DFT results

1. Al4P3As [R3m], Se substituting for P (site 2 of 3), 1 in 12: PBE+D4 (remark: doubtful) M_tot per cell 0.333 μ_B, largest atomic spin magnetic moment 0.062 μ_B
2. rhombohedral Ca3SiO5 [R3m], neutral Ca vacancy (site 1 of 3), 27-atom cell: DFT-r2SCAN M_tot per cell 2 μ_B, largest atomic spin magnetic moment 0.768 μ_B
3. Hf2N2ClBr [R3m], neutral hafnium vacancy (site 2 of 2), 24-atom cell: DFT (LDA) M_tot per cell 1.938 μ_B, largest atomic spin magnetic moment 0.348 μ_B
4. willemite-II Si3N4 [I-43d], neutral nitrogen self-interstitial, 28-atom cell: rSCAN M_tot per cell 1 μ_B, largest atomic spin magnetic moment 0.207 μ_B
5. zinc-blende AlN, neutral aluminum vacancy, 32-atom cell: DFT-PBEsol M_tot per cell 3 μ_B, largest atomic spin magnetic moment 0.422 μ_B
6. MnAlO3 [P-1], tin replacing manganese, 1 in 6: DFT-PBE M_tot per cell 5 μ_B, largest atomic spin magnetic moment 3.720 μ_B
7. TiRu2NbO8 [Cmmm], neutral oxygen vacancy (next to 1 Nb, 1 Ru and 1 Ti), 24-atom cell: DFT-HSE06 M_tot per cell 6 μ_B, largest atomic spin magnetic moment 1.677 μ_B
8. In4P3As [R3m], neutral indium-on-phosphorus antisite defect (site 1 of 3), 32-atom cell: DFT (LDA) M_tot per cell 0.000 μ_B, largest atomic spin magnetic moment 0.000 μ_B
9. NaCdP [P63mc], indium replacing cadmium, 1 in 8: DFT-r2SCAN (remark: doubtful: the moment doesn't fit the electron count, so bands are partly filled on this k-mesh) M_tot per cell 0.778 μ_B, largest atomic spin magnetic moment 0.142 μ_B
10. KCoO2 [Cmme], manganese replacing cobalt, 1 in 8: DFT (LDA) (remark: doubtful) M_tot per cell 0.306 μ_B, largest atomic spin magnetic moment 2.230 μ_B
11. SiO2 [C2], silver replacing silicon (site 2 of 4), 25% Ag: DFT-r2SCAN M_tot per cell 1 μ_B, largest atomic spin magnetic moment 0.354 μ_B
12. B12GeC2 [Cm], silicon replacing boron (site 2 of 8), 1 in 24: DFT-PBE (remark: doubtful) M_tot per cell 0.348 μ_B, largest atomic spin magnetic moment 0.150 μ_B